Calculated properties

According to HSE06 ΔSCF on r2SCAN+rVV10 geometries, a surface Zn atom (bonded to O and 2 F, and to O of the adsorbate; 0.9 Å below the adsorbate-free surface's top heavy atom) beside intact adsorbed EtOH on ZnO(10-10) (wurtzite), fluorinated, 11.9 F per square nanometre (coverage 0.75 per nm²) (remark: its lab check passed, but had no case like this; the surface is metastable, as it has a lower form) has a ΔBE(Zn 2p3/2) vs. the substrate peak of -0.08 eV.